Simulation summary

1. fluorinated m-HfO2(001) with 7.6 bridging F/nm², surface Hf atom (bonded to 4 O and 2 F, and to N of the adsorbate; 0.9 Å below the adsorbate-free surface's top heavy atom) beside intact adsorbed SiMe3(NMe2), 0.95 nm⁻² coverage: r2SCAN ΔSCF on r2SCAN+rVV10 geometries (remark: its lab check passed, but had no case like this; one of several forms of this termination; the surface is metastable, as it has a lower form; its calibration, in a metal, may not carry over; less sure for a transition metal in a compound) core-level Hf 4f7/2 binding energy (from the vacuum level of the adsorbate-free surface, calibrated to one measured line) 22.65 eV